Relaxed structures from a DFT study of S on C's site at the C core of the basal 90° Shockley partial in SiC (P63mc)

They can include metastable forms and reference structures, such as a clean host or a free molecule. Learned potentials proposed many of the starting structures, and made any amorphous part.

The defect in the dipole's cell (C447SSi448, charge -2), relaxed in r2SCAN:
896
Lattice="19.5304 -20.1947 -1.4829 17.7455 20.1947 1.5496 0 0 12.3107" pbc="T T T"
C 6.993 -2.968 -0.058
Si 5.299 -2.255 -0.055
C 19.099 -17.972 0.008
Si 20.891 -17.347 0.004
C 20.98 -15.451 0.015
C 15.691 -15.427 0.019
Si 17.459 -14.807 0.019
Si 22.769 -14.824 0.018
C 17.5 -12.911 0.028
C 22.813 -12.918 0.032
Si 15.735 -12.285 0.029
Si 21.04 -12.287 0.031
Si 26.383 -12.307 0.049
C 10.427 -10.419 0.028
C 15.738 -10.403 0.037
C 21.053 -10.392 0.04
C 26.398 -10.392 0.049
Si 13.963 -9.791 0.037
Si 19.274 -9.764 0.04
Si 24.619 -9.741 0.045
C 8.646 -7.949 0.008
C 13.946 -7.91 0.048
C 19.254 -7.868 0.049
Si 10.415 -7.354 0.031
C 10.402 -5.498 0.046
C 31.815 -5.32 0.045
Si 6.931 -4.838 -0.022
Si 28.184 -4.554 0.046
C 33.742 -2.816 0.031
C 28.174 -2.588 0.037
Si 31.97 -2.145 0.029
C 24.618 -7.828 0.05
C 29.973 -7.823 0.053
Si 15.704 -7.277 0.054
Si 21.028 -7.231 0.05
Si 26.403 -7.166 0.052
C 15.66 -5.394 0.071
C 20.974 -5.342 0.059
C 26.388 -5.252 0.055
Si 12.13 -4.847 0.08
Si 17.407 -4.738 0.066
Si 22.746 -4.688 0.059
C 12.072 -2.951 0.109
C 17.295 -2.843 0.078
C 22.623 -2.8 0.066
Si 10.292 -2.376 0.127
Si 15.51 -2.235 0.1
Si 20.805 -2.186 0.068
Si 26.214 -2.053 0.065
C 15.312 -0.342 0.129
C 20.568 -0.305 0.072
C 25.786 -0.225 0.1
Si 18.781 0.32 0.078
Si 24.031 0.359 0.077
Si 13.551 0.318 0.316
C 9.75 -0.554 0.442
C 8.213 -0.558 1.176
Si 18.238 -17.337 1.548
Si 7.766 -7.347 1.543
C 7.777 -5.489 1.53
C 4.418 -2.882 1.489
Si 7.86 -2.39 1.474
Si 2.694 -2.216 1.492
C 2.871 -0.319 1.48
C 29.662 -0.187 1.522
Si 4.666 0.299 1.456
Si 31.42 0.378 1.546
C 4.899 2.192 1.483
Si 6.733 2.793 1.49
C 6.799 4.695 1.518
C 12.204 9.774 1.548
Si 10.427 10.443 1.542
Si 15.775 10.404 1.549
C 15.799 12.304 1.538
C 21.1 12.284 1.542
Si 17.583 12.93 1.537
Si 22.872 12.891 1.543
Si 12.241 12.978 1.536
C 17.644 14.821 1.525
C 22.907 14.767 1.528
Si 14.099 15.485 1.525
Si 19.432 15.451 1.521
C 19.549 17.347 1.501
Si 17.804 17.993 1.505
C 23.646 -15.463 1.558
C 18.327 -15.443 1.556
Si 14.829 -14.785 1.559
Si 20.105 -14.813 1.556
C 14.857 -12.898 1.566
C 20.151 -12.913 1.567
C 25.483 -12.935 1.584
Si 13.088 -12.282 1.567
Si 18.382 -12.288 1.568
Si 23.708 -12.289 1.575
C 13.087 -10.411 1.573
C 18.391 -10.398 1.577
C 23.725 -10.385 1.582
Si 11.311 -9.812 1.568
Si 16.615 -9.775 1.579
Si 21.943 -9.753 1.581
Si 27.291 -9.738 1.59
C 11.301 -7.945 1.571
C 16.595 -7.885 1.59
C 21.931 -7.851 1.588
C 27.298 -7.814 1.591
Si 13.056 -7.311 1.587
Si 18.359 -7.249 1.59
Si 23.711 -7.204 1.59
Si 29.08 -7.159 1.591
C 13.024 -5.435 1.606
C 18.304 -5.361 1.601
C 23.669 -5.31 1.596
C 29.095 -5.23 1.586
Si 9.537 -4.909 1.595
Si 14.759 -4.767 1.606
Si 20.065 -4.716 1.6
Si 30.927 -4.653 1.583
Si 25.451 -4.634 1.597
C 9.548 -3.076 1.647
C 14.658 -2.869 1.624
C 19.944 -2.825 1.608
C 31.007 -2.761 1.572
C 25.35 -2.746 1.604
Si 12.872 -2.277 1.65
Si 18.146 -2.206 1.616
Si 34.668 -2.187 1.567
Si 23.494 -2.148 1.605
Si 29.213 -2.024 1.566
C 17.943 -0.32 1.626
C 23.191 -0.279 1.614
C 34.885 -0.295 1.556
Si 21.418 0.336 1.609
Si 36.675 0.329 1.553
C 10.488 2.099 1.624
C 15.938 2.198 1.611
C 21.245 2.23 1.597
C 31.591 2.273 1.56
C 26.427 2.382 1.593
Si 12.283 2.771 1.624
Si 17.706 2.838 1.601
Si 22.992 2.87 1.594
Si 33.355 2.876 1.561
Si 28.164 3.002 1.565
C 12.227 4.669 1.584
C 17.612 4.726 1.584
C 22.92 4.76 1.583
C 28.178 4.864 1.57
Si 8.609 5.296 1.563
Si 14.013 5.329 1.583
Si 19.382 5.364 1.581
Si 24.669 5.42 1.58
Si 29.945 5.439 1.57
C 8.63 7.226 1.553
C 13.987 7.234 1.567
C 19.338 7.258 1.569
C 24.642 7.298 1.574
C 29.953 7.315 1.576
Si 12.198 7.861 1.559
Si 17.558 7.878 1.566
Si 22.872 7.892 1.57
Si 28.178 7.912 1.575
C 17.549 9.768 1.554
C 22.857 9.768 1.56
Si 21.091 10.397 1.555
Si 26.396 10.379 1.567
C 12.566 -0.392 1.728
Si 16.153 0.306 1.655
Si 26.646 0.511 1.652
Si 10.656 0.203 1.827
Si 7.46 0.208 2.799
C 5.588 -0.357 2.932
C 7 -2.983 3.025
Si 5.321 -2.254 3.012
Si 2.039 0.322 3.02
Si 28.799 0.529 3.049
C 7.665 2.112 2.998
C 2.223 2.215 3.027
Si 4.032 2.835 3.022
C 16.896 17.359 3.049
C 19.096 -17.97 3.087
Si 20.887 -17.344 3.083
C 15.69 -15.427 3.096
C 20.977 -15.448 3.094
Si 17.459 -14.806 3.097
Si 22.767 -14.821 3.097
C 17.5 -12.911 3.106
C 22.811 -12.916 3.11
Si 15.735 -12.285 3.107
Si 21.039 -12.286 3.109
Si 26.385 -12.306 3.126
C 10.428 -10.419 3.105
C 15.737 -10.403 3.114
C 21.053 -10.391 3.117
C 26.399 -10.391 3.127
Si 13.963 -9.79 3.114
Si 19.274 -9.764 3.118
Si 24.62 -9.741 3.123
C 8.648 -7.951 3.087
C 13.945 -7.909 3.122
C 19.255 -7.868 3.126
C 24.618 -7.827 3.128
C 29.973 -7.822 3.131
Si 10.42 -7.36 3.112
Si 15.701 -7.269 3.127
Si 21.028 -7.231 3.128
Si 26.403 -7.166 3.13
C 10.412 -5.509 3.128
C 15.652 -5.384 3.14
C 20.975 -5.342 3.136
C 26.388 -5.251 3.133
C 31.815 -5.32 3.123
Si 6.931 -4.853 3.061
Si 12.139 -4.827 3.146
Si 17.402 -4.734 3.14
Si 22.747 -4.688 3.136
Si 28.184 -4.554 3.124
C 17.287 -2.841 3.15
C 22.625 -2.8 3.143
C 33.741 -2.816 3.109
C 28.174 -2.588 3.115
Si 20.809 -2.186 3.145
Si 26.215 -2.053 3.143
Si 31.969 -2.145 3.107
C 20.577 -0.304 3.149
C 32.257 -0.264 3.088
Si 34.036 0.344 3.094
C 18.607 2.215 3.14
C 34.206 2.237 3.099
C 23.859 2.257 3.135
C 29.008 2.397 3.099
Si 9.529 2.695 3.133
Si 15.02 2.816 3.148
Si 20.363 2.851 3.135
Si 25.574 2.949 3.131
Si 30.76 2.93 3.1
C 9.518 4.631 3.112
C 14.932 4.707 3.124
C 20.275 4.739 3.122
C 25.545 4.824 3.12
C 30.814 4.813 3.108
Si 5.917 5.345 3.055
Si 11.311 5.298 3.118
Si 16.709 5.352 3.121
Si 22.035 5.379 3.12
Si 27.302 5.453 3.111
C 11.306 7.22 3.101
C 16.669 7.25 3.107
C 21.995 7.268 3.11
C 27.294 7.322 3.113
Si 9.526 7.872 3.091
Si 14.883 7.871 3.103
Si 20.222 7.882 3.107
Si 25.52 7.906 3.111
C 9.536 9.792 3.081
C 14.88 9.769 3.091
C 20.207 9.767 3.095
C 25.511 9.772 3.106
Si 13.103 10.416 3.085
Si 18.438 10.402 3.091
Si 23.739 10.385 3.098
C 13.126 12.325 3.076
C 18.456 12.296 3.079
C 23.739 12.26 3.086
Si 14.918 12.943 3.075
Si 20.233 12.916 3.078
C 14.977 14.836 3.066
C 20.285 14.804 3.064
Si 22.064 15.419 3.063
Si 16.776 15.463 3.063
C 12.084 -2.94 3.176
Si 10.315 -2.402 3.213
Si 15.495 -2.226 3.163
C 15.266 -0.338 3.179
C 25.787 -0.225 3.178
Si 13.429 0.272 3.238
Si 18.794 0.322 3.155
Si 24.031 0.359 3.155
C 13.242 2.165 3.161
C 9.896 -0.568 3.503
C 8.304 -0.554 4.213
Si 7.893 -2.387 4.54
C 2.921 -0.318 4.538
Si 4.748 0.295 4.498
C 4.927 2.188 4.545
Si 6.768 2.771 4.546
Si 18.236 -17.335 4.626
C 23.65 -15.466 4.629
C 18.326 -15.442 4.634
Si 14.829 -14.785 4.637
Si 20.104 -14.812 4.634
C 14.857 -12.899 4.644
C 20.15 -12.913 4.645
Si 13.089 -12.283 4.644
Si 18.381 -12.287 4.646
C 13.088 -10.414 4.649
Si 11.313 -9.815 4.646
C 11.304 -7.951 4.65
Si 7.768 -7.35 4.622
C 7.782 -5.493 4.61
C 4.434 -2.875 4.562
Si 2.708 -2.214 4.565
Si 34.667 -2.187 4.646
Si 29.213 -2.024 4.644
C 34.882 -0.294 4.635
C 29.661 -0.187 4.599
Si 36.671 0.331 4.633
Si 31.419 0.378 4.624
C 31.591 2.273 4.637
Si 33.354 2.876 4.639
Si 28.164 3.001 4.643
C 6.812 4.682 4.586
C 28.178 4.863 4.647
Si 8.619 5.293 4.636
Si 29.945 5.439 4.648
C 8.632 7.225 4.629
C 13.99 7.239 4.644
C 19.339 7.258 4.647
Si 12.201 7.867 4.638
Si 17.56 7.879 4.644
Si 22.872 7.89 4.648
C 12.205 9.778 4.626
C 17.55 9.769 4.632
C 22.857 9.766 4.639
Si 10.428 10.446 4.62
Si 15.775 10.406 4.628
Si 21.09 10.395 4.633
Si 26.397 10.377 4.645
C 15.799 12.306 4.617
C 21.099 12.281 4.62
Si 17.583 12.929 4.616
Si 22.871 12.886 4.622
Si 12.242 12.978 4.614
C 17.643 14.82 4.604
C 22.906 14.761 4.607
Si 19.431 15.449 4.601
Si 14.099 15.485 4.603
C 19.546 17.344 4.585
Si 17.802 17.993 4.588
C 17.989 19.889 4.579
C 25.484 -12.939 4.658
Si 23.71 -12.29 4.652
C 18.39 -10.398 4.654
C 23.726 -10.386 4.659
Si 16.615 -9.773 4.655
Si 21.944 -9.753 4.658
Si 27.291 -9.738 4.668
C 16.594 -7.883 4.663
C 21.931 -7.852 4.666
C 27.298 -7.814 4.669
Si 13.057 -7.309 4.661
Si 18.358 -7.249 4.666
Si 23.711 -7.204 4.668
Si 29.08 -7.159 4.669
C 13.027 -5.434 4.675
C 18.304 -5.361 4.674
C 23.67 -5.311 4.674
C 29.095 -5.23 4.664
Si 9.545 -4.917 4.673
Si 14.761 -4.763 4.681
Si 20.065 -4.716 4.675
Si 30.926 -4.653 4.661
Si 25.451 -4.634 4.674
C 9.565 -3.087 4.727
C 14.665 -2.869 4.698
C 19.945 -2.824 4.682
C 31.007 -2.76 4.65
C 25.35 -2.746 4.682
Si 12.88 -2.271 4.719
Si 18.146 -2.205 4.685
Si 23.494 -2.148 4.683
C 17.94 -0.319 4.686
C 23.192 -0.279 4.693
Si 16.143 0.306 4.697
Si 21.42 0.336 4.687
Si 26.645 0.511 4.731
C 10.51 2.089 4.704
C 15.945 2.2 4.684
C 21.245 2.23 4.676
C 26.426 2.382 4.671
Si 12.303 2.771 4.692
Si 17.708 2.838 4.676
Si 22.992 2.871 4.672
C 12.235 4.673 4.66
C 17.615 4.727 4.661
C 22.919 4.76 4.661
Si 14.019 5.332 4.659
Si 19.383 5.365 4.659
Si 24.669 5.42 4.658
C 24.642 7.298 4.651
C 29.953 7.314 4.654
Si 28.178 7.912 4.652
C 12.597 -0.386 4.779
Si 10.714 0.186 4.937
Si 7.509 0.208 5.883
C 5.624 -0.355 6.003
Si 6.941 -4.841 6.138
C 7.024 -2.966 6.1
Si 5.34 -2.248 6.086
Si 2.062 0.321 6.082
Si 28.797 0.529 6.127
C 7.685 2.11 6.069
C 2.232 2.215 6.096
Si 4.043 2.829 6.088
Si 5.922 5.338 6.125
C 14.977 14.836 6.144
C 20.289 14.805 6.142
Si 22.07 15.423 6.14
Si 16.776 15.463 6.141
C 16.894 17.358 6.129
C 19.1 -17.971 6.161
Si 20.892 -17.346 6.155
C 20.98 -15.45 6.169
C 15.69 -15.427 6.174
Si 17.459 -14.806 6.175
Si 22.77 -14.825 6.171
C 17.5 -12.911 6.183
C 22.813 -12.919 6.187
Si 15.735 -12.285 6.184
Si 21.04 -12.287 6.186
Si 26.385 -12.307 6.202
C 10.428 -10.42 6.183
C 15.738 -10.404 6.191
C 21.053 -10.392 6.195
C 26.399 -10.392 6.204
Si 13.964 -9.792 6.189
Si 19.274 -9.764 6.195
Si 24.62 -9.741 6.201
C 8.649 -7.951 6.167
C 13.948 -7.914 6.195
C 19.255 -7.868 6.203
C 24.618 -7.828 6.206
C 29.973 -7.823 6.209
Si 10.423 -7.363 6.189
Si 15.703 -7.272 6.202
Si 21.028 -7.231 6.205
Si 26.403 -7.166 6.208
C 10.419 -5.516 6.205
C 15.657 -5.387 6.213
C 20.974 -5.342 6.213
C 26.388 -5.252 6.211
C 31.815 -5.32 6.201
Si 12.146 -4.833 6.216
Si 17.406 -4.736 6.214
Si 22.746 -4.688 6.214
Si 28.184 -4.554 6.202
C 12.101 -2.95 6.247
C 17.298 -2.843 6.223
C 22.624 -2.8 6.22
C 33.74 -2.816 6.187
C 28.174 -2.588 6.193
Si 15.513 -2.228 6.228
Si 20.807 -2.187 6.221
Si 26.214 -2.053 6.221
Si 31.968 -2.145 6.185
C 15.314 -0.339 6.233
C 20.572 -0.305 6.224
C 32.256 -0.264 6.166
Si 13.506 0.275 6.24
Si 18.786 0.32 6.224
Si 34.034 0.344 6.173
Si 24.03 0.359 6.234
C 13.261 2.17 6.227
C 18.604 2.214 6.218
C 34.205 2.238 6.177
C 23.858 2.257 6.213
C 29.008 2.397 6.177
Si 9.551 2.694 6.207
Si 15.028 2.821 6.219
Si 20.361 2.85 6.213
Si 25.574 2.949 6.209
Si 30.76 2.93 6.178
C 9.524 4.632 6.185
C 14.938 4.711 6.201
C 20.274 4.738 6.2
C 25.545 4.824 6.198
C 30.813 4.813 6.186
Si 11.315 5.301 6.192
Si 16.712 5.355 6.198
Si 22.035 5.378 6.198
Si 27.302 5.453 6.189
C 11.307 7.222 6.178
C 16.671 7.252 6.185
C 21.995 7.267 6.189
C 27.294 7.322 6.19
Si 9.527 7.873 6.167
Si 14.884 7.873 6.181
Si 20.222 7.882 6.185
Si 25.521 7.905 6.189
C 9.536 9.793 6.158
C 14.881 9.77 6.169
C 20.207 9.767 6.174
C 25.511 9.771 6.184
Si 13.103 10.417 6.164
Si 18.438 10.402 6.17
Si 23.739 10.384 6.177
C 13.126 12.326 6.155
C 18.458 12.297 6.157
C 23.74 12.259 6.164
Si 14.918 12.943 6.154
Si 20.234 12.917 6.156
Si 10.336 -2.403 6.289
C 25.785 -0.225 6.257
C 9.956 -0.563 6.567
C 8.333 -0.54 7.324
C 4.44 -2.872 7.633
Si 7.923 -2.368 7.625
Si 2.712 -2.213 7.637
C 2.922 -0.317 7.607
Si 4.751 0.294 7.565
C 4.926 2.188 7.614
Si 6.764 2.768 7.613
C 18.003 19.89 7.647
Si 18.239 -17.337 7.702
C 23.651 -15.47 7.706
C 18.328 -15.443 7.711
Si 14.829 -14.785 7.715
Si 20.106 -14.814 7.711
C 14.858 -12.898 7.722
C 20.151 -12.914 7.723
C 25.485 -12.941 7.735
Si 13.089 -12.282 7.722
Si 18.382 -12.288 7.724
Si 23.71 -12.292 7.729
C 13.089 -10.412 7.727
C 18.391 -10.398 7.732
C 23.726 -10.387 7.737
Si 11.312 -9.814 7.725
Si 16.615 -9.775 7.732
Si 21.944 -9.754 7.736
Si 27.291 -9.74 7.745
C 11.304 -7.95 7.731
C 16.594 -7.885 7.739
C 21.931 -7.852 7.743
C 27.298 -7.815 7.746
Si 7.768 -7.342 7.701
Si 13.061 -7.32 7.734
Si 18.358 -7.25 7.743
Si 23.711 -7.204 7.745
Si 29.08 -7.16 7.746
C 7.784 -5.483 7.69
C 13.038 -5.453 7.742
C 29.095 -5.231 7.742
Si 9.552 -4.915 7.744
Si 30.926 -4.653 7.738
C 31.006 -2.761 7.728
Si 34.668 -2.186 7.722
Si 29.212 -2.024 7.722
C 34.885 -0.294 7.709
C 29.66 -0.187 7.678
Si 36.676 0.33 7.704
Si 31.418 0.378 7.702
C 31.59 2.273 7.715
C 26.426 2.382 7.748
Si 33.354 2.876 7.717
Si 28.164 3.002 7.721
C 6.812 4.681 7.657
C 12.24 4.678 7.735
C 17.613 4.726 7.741
C 22.919 4.76 7.739
C 28.178 4.863 7.725
Si 8.616 5.297 7.705
Si 14.02 5.334 7.734
Si 19.382 5.364 7.738
Si 24.669 5.42 7.736
Si 29.945 5.439 7.726
C 8.631 7.227 7.703
C 13.991 7.238 7.721
C 19.338 7.258 7.726
C 24.642 7.297 7.729
C 29.954 7.315 7.731
Si 12.201 7.863 7.717
Si 17.559 7.879 7.723
Si 22.872 7.891 7.726
Si 28.178 7.912 7.73
C 12.205 9.775 7.705
C 17.55 9.769 7.711
C 22.857 9.766 7.717
Si 10.428 10.444 7.698
Si 15.775 10.405 7.707
Si 21.091 10.397 7.711
Si 26.397 10.377 7.724
C 15.8 12.305 7.695
C 21.102 12.284 7.698
Si 17.584 12.93 7.694
Si 22.875 12.89 7.699
Si 12.241 12.978 7.692
C 17.645 14.821 7.681
C 22.914 14.768 7.683
Si 14.098 15.485 7.681
Si 19.434 15.451 7.677
C 19.552 17.347 7.657
Si 17.807 17.994 7.662
C 18.305 -5.362 7.752
C 23.669 -5.311 7.751
Si 14.769 -4.774 7.753
Si 20.065 -4.717 7.753
Si 25.451 -4.634 7.752
C 9.583 -3.096 7.793
C 14.69 -2.88 7.767
C 19.945 -2.825 7.76
C 25.348 -2.746 7.76
Si 12.917 -2.286 7.774
Si 18.148 -2.209 7.762
Si 23.492 -2.148 7.761
C 12.715 -0.395 7.759
C 17.944 -0.322 7.767
C 23.188 -0.279 7.77
Si 16.158 0.304 7.764
Si 21.414 0.335 7.765
Si 26.645 0.511 7.809
C 10.532 2.097 7.773
C 15.94 2.197 7.766
C 21.243 2.229 7.754
Si 12.303 2.782 7.75
Si 17.707 2.838 7.756
Si 22.991 2.87 7.75
Si 10.872 0.19 7.956
Si 7.492 0.217 9.009
C 5.591 -0.35 9.079
C 7.661 2.124 9.141
C 19.1 -17.972 9.239
Si 20.893 -17.348 9.232
C 20.981 -15.452 9.247
Si 22.771 -14.826 9.248
C 8.648 -7.95 9.243
Si 6.948 -4.817 9.218
C 7.031 -2.928 9.183
Si 5.333 -2.237 9.16
C 32.258 -0.264 9.243
Si 2.057 0.32 9.152
Si 13.573 0.323 9.179
Si 34.037 0.344 9.248
Si 28.797 0.529 9.206
C 2.232 2.213 9.171
Si 4.044 2.826 9.162
Si 5.923 5.336 9.199
Si 9.526 7.867 9.244
C 9.536 9.789 9.236
C 14.879 9.765 9.249
Si 13.102 10.415 9.243
Si 18.439 10.403 9.248
C 13.127 12.324 9.232
C 18.459 12.298 9.235
C 23.742 12.263 9.242
Si 14.918 12.943 9.232
Si 20.237 12.92 9.234
C 14.977 14.836 9.221
C 20.293 14.808 9.219
Si 22.074 15.429 9.215
Si 16.777 15.463 9.217
C 16.896 17.359 9.203
C 15.691 -15.427 9.252
Si 17.46 -14.807 9.252
C 17.5 -12.911 9.261
C 22.814 -12.92 9.264
Si 15.735 -12.285 9.262
Si 21.041 -12.288 9.263
Si 26.384 -12.309 9.279
C 10.428 -10.419 9.262
C 15.738 -10.403 9.27
C 21.053 -10.392 9.273
C 26.399 -10.393 9.282
Si 13.964 -9.791 9.269
Si 19.274 -9.764 9.273
Si 24.62 -9.742 9.278
C 13.946 -7.91 9.278
C 19.254 -7.868 9.282
C 24.618 -7.828 9.283
C 29.973 -7.824 9.286
Si 10.419 -7.359 9.27
Si 15.705 -7.278 9.28
Si 21.027 -7.231 9.283
Si 26.403 -7.167 9.285
C 10.416 -5.509 9.287
C 15.661 -5.396 9.29
C 20.973 -5.342 9.291
C 26.387 -5.252 9.289
C 31.815 -5.32 9.278
Si 12.155 -4.867 9.276
Si 17.409 -4.739 9.294
Si 22.745 -4.688 9.292
Si 28.183 -4.554 9.279
C 12.13 -3.009 9.295
C 17.299 -2.844 9.304
C 22.622 -2.8 9.299
C 33.741 -2.816 9.264
C 28.174 -2.588 9.27
Si 10.381 -2.367 9.325
Si 15.516 -2.241 9.304
Si 20.805 -2.187 9.301
Si 26.214 -2.053 9.299
Si 31.969 -2.145 9.262
C 15.318 -0.346 9.323
C 20.568 -0.305 9.306
C 25.784 -0.225 9.334
Si 18.781 0.319 9.31
Si 24.029 0.359 9.311
C 13.245 2.163 9.303
C 18.603 2.213 9.298
C 34.207 2.237 9.254
C 23.858 2.257 9.291
C 29.008 2.397 9.255
Si 9.509 2.706 9.254
Si 15.026 2.828 9.305
Si 20.36 2.849 9.291
Si 25.574 2.949 9.286
Si 30.76 2.93 9.256
C 9.512 4.638 9.251
C 14.931 4.708 9.28
C 20.274 4.738 9.278
C 25.545 4.824 9.276
C 30.813 4.813 9.263
Si 11.306 5.284 9.269
Si 16.709 5.353 9.278
Si 22.035 5.378 9.276
Si 27.301 5.454 9.266
C 11.307 7.212 9.257
C 16.668 7.25 9.264
C 21.995 7.268 9.266
C 27.294 7.322 9.268
Si 14.88 7.866 9.261
Si 20.222 7.883 9.263
Si 25.52 7.906 9.267
C 20.208 9.768 9.252
C 25.511 9.772 9.262
Si 23.74 10.387 9.255
C 10.383 -0.593 9.447
C 7.984 -0.409 10.649
Si 4.713 0.291 10.646
C 4.431 -2.87 10.709
Si 7.875 -2.3 10.73
Si 2.703 -2.214 10.714
C 2.897 -0.319 10.684
C 4.916 2.183 10.698
Si 6.751 2.77 10.701
C 6.807 4.681 10.739
C 19.552 17.347 10.731
Si 17.807 17.994 10.736
C 18 19.889 10.721
Si 18.24 -17.337 10.78
C 23.649 -15.468 10.786
C 18.328 -15.443 10.789
Si 14.829 -14.785 10.792
Si 20.107 -14.815 10.788
C 14.857 -12.898 10.8
C 20.152 -12.915 10.8
C 25.484 -12.939 10.814
Si 13.089 -12.282 10.8
Si 18.383 -12.288 10.801
Si 23.709 -12.291 10.807
C 13.088 -10.411 10.806
C 18.391 -10.399 10.81
C 23.725 -10.387 10.814
Si 11.312 -9.813 10.803
Si 16.616 -9.775 10.811
Si 21.943 -9.754 10.813
Si 27.291 -9.74 10.823
C 11.303 -7.947 10.809
C 16.594 -7.885 10.821
C 21.931 -7.852 10.821
C 27.298 -7.815 10.824
Si 7.771 -7.337 10.775
Si 13.058 -7.315 10.821
Si 18.358 -7.25 10.822
Si 23.711 -7.204 10.823
Si 29.08 -7.16 10.824
C 7.786 -5.474 10.764
C 13.031 -5.435 10.84
C 18.303 -5.362 10.833
C 23.669 -5.311 10.829
C 29.095 -5.231 10.819
Si 9.542 -4.873 10.816
Si 14.786 -4.801 10.838
Si 20.064 -4.716 10.832
Si 30.926 -4.653 10.816
Si 25.451 -4.634 10.83
C 19.942 -2.824 10.84
C 31.007 -2.761 10.805
C 25.348 -2.746 10.837
Si 18.143 -2.207 10.847
Si 34.669 -2.187 10.799
Si 23.492 -2.148 10.838
Si 29.213 -2.024 10.799
C 23.188 -0.279 10.848
C 34.886 -0.294 10.787
C 29.662 -0.187 10.755
Si 21.415 0.335 10.843
Si 36.677 0.329 10.781
Si 31.42 0.378 10.78
C 10.336 2.05 10.846
C 15.936 2.2 10.846
C 21.244 2.229 10.831
C 31.591 2.273 10.793
C 26.427 2.382 10.826
Si 12.222 2.674 10.845
Si 17.706 2.836 10.835
Si 22.991 2.87 10.828
Si 33.355 2.876 10.794
Si 28.164 3.002 10.799
C 12.203 4.612 10.816
C 17.612 4.724 10.818
C 22.919 4.76 10.816
C 28.178 4.863 10.803
Si 8.612 5.29 10.785
Si 13.997 5.305 10.815
Si 19.382 5.364 10.815
Si 24.669 5.42 10.814
Si 29.945 5.439 10.803
C 8.63 7.221 10.782
C 13.979 7.22 10.8
C 19.337 7.257 10.803
C 24.642 7.298 10.807
C 29.953 7.315 10.809
Si 12.196 7.859 10.794
Si 17.558 7.878 10.8
Si 22.872 7.892 10.804
Si 28.178 7.912 10.808
C 12.203 9.773 10.782
C 17.55 9.768 10.788
C 22.858 9.768 10.795
Si 10.427 10.442 10.775
Si 15.775 10.404 10.784
Si 21.093 10.399 10.789
Si 26.397 10.378 10.801
C 15.8 12.305 10.772
C 21.105 12.288 10.775
Si 17.584 12.93 10.771
Si 22.878 12.898 10.777
Si 12.241 12.977 10.769
C 17.645 14.821 10.758
C 22.919 14.78 10.761
Si 14.098 15.485 10.758
Si 19.434 15.452 10.753
C 9.561 -3.02 10.854
C 14.712 -2.906 10.859
Si 12.926 -2.523 10.858
S 12.518 -0.399 10.934
C 17.928 -0.321 10.854
Si 9.759 0.17 10.923
Si 16.133 0.31 10.872
Si 26.646 0.511 10.884
C 5.45 -0.356 12.225
Si 7.223 0.238 12.161
Si 2.049 0.318 12.239
Si 4.037 2.827 12.247
C 32.258 -0.264 12.321
Si 34.038 0.344 12.326
Si 28.798 0.529 12.283
C 7.598 2.126 12.27
C 2.228 2.211 12.253
C 34.208 2.237 12.332
C 29.009 2.397 12.332
Si 30.76 2.93 12.333
C 9.499 4.631 12.349
C 30.814 4.813 12.341
Si 5.92 5.339 12.281
Si 11.3 5.279 12.348
Si 27.302 5.454 12.344
C 11.304 7.208 12.332
C 16.667 7.249 12.34
C 21.995 7.268 12.343
C 27.294 7.322 12.346
Si 9.525 7.866 12.322
Si 14.878 7.864 12.335
Si 20.222 7.883 12.34
Si 25.52 7.906 12.345
C 9.536 9.788 12.314
C 14.879 9.764 12.323
C 20.208 9.768 12.328
C 25.511 9.772 12.339
Si 13.102 10.415 12.319
Si 18.439 10.402 12.324
Si 23.741 10.389 12.331
C 13.126 12.324 12.309
C 18.459 12.297 12.312
C 23.743 12.267 12.319
Si 14.918 12.943 12.308
Si 20.235 12.92 12.311
C 14.977 14.836 12.298
C 20.29 14.808 12.296
Si 22.07 15.429 12.292
Si 16.777 15.463 12.295
C 16.896 17.359 12.28
C 13.238 2.158 12.406
C 18.603 2.213 12.375
C 23.859 2.257 12.368
Si 9.472 2.702 12.372
Si 15.02 2.824 12.379
Si 20.361 2.85 12.369
Si 25.574 2.949 12.364
C 14.928 4.706 12.358
C 20.274 4.738 12.356
C 25.545 4.824 12.353
Si 16.707 5.352 12.353
Si 22.035 5.378 12.353
C 17.995 19.888 13.803
